DFT results

crystal, space group, system, theory, remark, result
ordered Ba0.5Sr0.5RuO3, Imm2, uniaxial [001] strain of -0.75%, r2SCAN, -, "density of states within about 0.2 eV of the Fermi level 0.244 states/eV per atom; spin polarisation near the Fermi level -83.24 %; largest spin moment on one atom 1.406 μB; energy relative to the unstrained cell 0.540 meV/atom; uniaxial stress, positive in tension -1.697 GPa"
CuAu2Pd5, I4/mmm, "+2.25% strain along the [100] axis, no transverse cell relaxation", PBEsol, -, "density of states within about 0.2 eV of the Fermi level 1.073 states/eV per atom; energy relative to the unstrained cell 5.477 meV/atom; uniaxial stress, positive in tension 5.694 GPa"
Mn2CaAs2, P-3m1, -, r2SCAN, not the ground state, density of states within about 0.2 eV of the Fermi level 0.300 states/eV per atom; spin polarisation near the Fermi level -52.29 %; largest spin moment on one atom 4.357 μB
Ta3Si5Ge, C2, -, r2SCAN+SOC, -, density of states within about 0.2 eV of the Fermi level 0.333 states/eV per atom
CdPd7, Fm-3m, under biaxial strain of -2.4% in the (110) plane, LDA, -, density of states within about 0.2 eV of the Fermi level 1.388 states/eV per atom
Sn7In2, P-31m, under biaxial strain of +0.5% in the (0001) plane, PBEsol, -, "density of states within about 0.2 eV of the Fermi level 0.448 states/eV per atom; mean in-plane stress, positive in tension 0.556 GPa"
NiPdCoFe3, P3m1, -, r2SCAN, -, density of states within about 0.2 eV of the Fermi level 0.637 states/eV per atom; spin polarisation near the Fermi level -59.19 %; largest spin moment on one atom 3.024 μB; orbital moment of the most magnetic element 0.055 μB
δ-TeSb2, -, pressurized to 1 GPa, TASK, -, density of states within about 0.2 eV of the Fermi level 0.071 states/eV per atom
PbNbAs, P4/nmm, -, LDA (VWN), -, density of states within about 0.2 eV of the Fermi level 0.524 states/eV per atom
CuNi4La2Si3, P-4m2, "under biaxial strain of -1.5% in the (110) plane, other dimensions fixed", PBEsol, -, "density of states within about 0.2 eV of the Fermi level 0.680 states/eV per atom; energy relative to the unstrained cell 6.431 meV/atom; mean in-plane stress, positive in tension -4.559 GPa"
S, Pm-3m, pressurized to 1.5 GPa, HSE12s, -, density of states within about 0.2 eV of the Fermi level 0.366 states/eV per atom
PbFe5, P-3m1, FM state, r2SCAN, -, density of states within about 0.2 eV of the Fermi level 0.507 states/eV per atom; spin polarisation near the Fermi level -32.13 %; largest spin moment on one atom 2.913 μB
SnFeCaSrO6, F-43m, -, BEEF-vdW, -, density of states within about 0.2 eV of the Fermi level 0.192 states/eV per atom; spin polarisation near the Fermi level 52.42 %; largest spin moment on one atom 3.255 μB
CdNiCu4, P4/mmm, -, MS-B86bl, -, density of states within about 0.2 eV of the Fermi level 0.359 states/eV per atom
ordered LaIr2Ge0.5Si1.5, P-4m2, under biaxial strain of -1.2% in the (001) plane, N12, doubtful, density of states within about 0.2 eV of the Fermi level 0.600 states/eV per atom
Al4Cu2Nb3, C2/m, -, vdW-DF-cx, -, density of states within about 0.2 eV of the Fermi level 0.572 states/eV per atom